Calculated properties

Formula & Case & Theory & Remark & Lattice thermal conductivity at 300 K (along a) [W/(m K)] & Lattice thermal conductivity at 300 K (along b) [W/(m K)] & Lattice thermal conductivity at 300 K (perpendicular to a and b) [W/(m K)] \\
\hline
β-Ga₂O₃ & Zn-for-Ga substitution, 1 × 10²⁰ cm⁻³ defects of charge -1 on tetrahedral Ga sites, excluding scattering by free carriers, b < c < a setting & PBEsol (partly with r2SCAN force constants) + T-matrix and Boltzmann transport & the same calculation in r2SCAN missed its lab check on dopants that give free carriers; the defect's scattering is probably a little low & 12.2 & 20.2 & 15.9 \\